Calculated properties

an isolated iridium atom adsorbed on the graphene basal plane was studied in r2SCAN+rVV10 (remark: this method missed its lab check on barriers), where its hopping diffusion barrier in the easiest direction equals 0.090 eV.